{"formula": "tetragonal BeZn4S3Se2", "sg": "I-4m2", "xc": "DD-r²SCANH", "calculated energy band gap [eV]": 3.78}
{"formula": "Ca4BiSe2Cl", "sg": "I4/mmm", "xc": "r2SCAN", "calculated energy band gap [eV]": 1.51}
{"formula": "orthorhombic MnFePtNi5", "sg": "Amm2", "case": "constrained to the MnFeCoNi5 lattice", "xc": "HSEsol", "calculated energy band gap [eV]": 0.00}
{"formula": "trigonal Si9C7", "sg": "P3m1", "xc": "HSE06", "calculated energy band gap [eV]": 0.00}
{"formula": "orthorhombic C4H6O2", "sg": "Fdd2", "case": "under an applied pressure of 8 GPa", "xc": "HSE06+D3", "calculated energy band gap [eV]": 6.00}
{"formula": "monoclinic C4MnNS5", "sg": "C2/c", "case": "under an applied pressure of 4 GPa", "xc": "rVV10", "calculated energy band gap [eV]": 0.89}
{"formula": "trigonal Hf2SnS5Se", "sg": "P3m1", "case": "under biaxial strain of +3% in the (0001) plane", "xc": "HSE06+D3", "calculated energy band gap [eV]": 1.59}
{"formula": "tetragonal Ta7Ni", "sg": "I4/mmm", "xc": "HSE06", "calculated energy band gap [eV]": 0.00}
{"formula": "monoclinic CrSbBi", "sg": "C2/m", "case": "constrained to the MoSbBi lattice", "xc": "HSE06", "calculated energy band gap [eV]": 0.00}
{"formula": "rhombohedral CoPd2PtTe6", "sg": "R-3", "xc": "HSE06", "calculated energy band gap [eV]": 0.00}
{"formula": "triclinic C30H32N2O2", "sg": "P-1", "case": "under an applied pressure of 3 GPa", "xc": "DD-RSH-CAM", "calculated energy band gap [eV]": 1.95}
{"formula": "trigonal TiWS2Se2", "sg": "P-3m1", "case": "under biaxial strain of +0.5% in the (0001) plane", "xc": "HSE06+D3(BJ)", "calculated energy band gap [eV]": 0.00}